Computed values

TlBa4Ti2Ta3O16 (P4/mmm) by hybrid DFT (HSE06) -> calculated smallest direct gap 3.42 eV